Computed values

hexagonal BaSrRh4Sn2 (#187) was studied in DFT-r2SCAN, where its free-carrier plasma energy without interband screening equals 3.95 eV, its smallest principal Drude plasma energy ħω_p equals 1.54 eV, its lowest plasmon frequency equals 10.52 eV, its plasmonic figure of merit −ε′/ε″ at 633 nm equals 0.07, its solar absorptance αs (opaque) equals 45 % and its visible light transmission (VLT) through a 10 nm film equals 36 %.
Within DFT-r2SCAN, tetragonal La2Cu4Ge3As (#99) is found to have a free-carrier plasma energy without interband screening of 3.12 eV, a smallest principal Drude plasma energy ħω_p of 1.93 eV, a lowest plasmon frequency of 14.88 eV, a solar absorptance αs (opaque) of 46 %, a visible light transmission (VLT) through a 10 nm film of 24 % and a width of the photon-energy range with hyperbolic dispersion of 0.00 eV.
orthorhombic YSc2Cu4Si4 (#71) was studied in DFT-r2SCAN, where its free-carrier plasma energy without interband screening equals 3.11 eV, its smallest principal Drude plasma energy ħω_p equals 2.43 eV, its lowest plasmon frequency equals 16.25 eV, its solar absorptance αs (opaque) equals 50 %, its visible light transmission (VLT) through a 10 nm film equals 21 % and its width of the photon-energy range with hyperbolic dispersion equals 0.00 eV.
Sc3Pd2AuIn3 (P-62m) was studied in DFT-r2SCAN, where its free-carrier plasma energy without interband screening equals 3.22 eV, its smallest principal Drude plasma energy ħω_p equals 1.99 eV, its lowest plasmon frequency equals 11.53 eV, its plasmonic figure of merit −ε′/ε″ at 633 nm equals 0.27, its solar absorptance αs (opaque) equals 43 % and its visible light transmission (VLT) through a 10 nm film equals 25 %.
Within DFT-r2SCAN, tetragonal LaZn6Ga2 (#123) is found to have a free-carrier plasma energy without interband screening of 5.62 eV, a smallest principal Drude plasma energy ħω_p of 5.49 eV, a lowest plasmon frequency of 13.08 eV, a plasmonic figure of merit −ε′/ε″ at 633 nm of 0.23, a solar absorptance αs (opaque) of 32 % and a visible light transmission (VLT) through a 10 nm film of 14 %.
ScGa2Al6 (C2/m) was studied in DFT-r2SCAN, where its free-carrier plasma energy without interband screening equals 6.66 eV, its smallest principal Drude plasma energy ħω_p equals 5.92 eV, its lowest plasmon frequency equals 15.11 eV, its plasmonic figure of merit −ε′/ε″ at 633 nm equals 0.65, its solar absorptance αs (opaque) equals 21 % and its visible light transmission (VLT) through a 10 nm film equals 9 %.
Within DFT-r2SCAN, Ba6Ir2Au (P-31m) is found to have a free-carrier plasma energy without interband screening of 1.99 eV, a smallest principal Drude plasma energy ħω_p of 1.81 eV, a lowest plasmon frequency of 7.85 eV, a plasmonic figure of merit −ε′/ε″ at 633 nm of 0.01, a solar absorptance αs (opaque) of 58 % and a visible light transmission (VLT) through a 10 nm film of 45 %.
Sc2TaIr5B2 (P4/mbm) was studied in DFT-r2SCAN, where its free-carrier plasma energy without interband screening equals 4.60 eV, its smallest principal Drude plasma energy ħω_p equals 1.13 eV, its lowest plasmon frequency equals 21.52 eV, its solar absorptance αs (opaque) equals 44 %, its visible light transmission (VLT) through a 10 nm film equals 18 % and its width of the photon-energy range with hyperbolic dispersion equals 1.25 eV.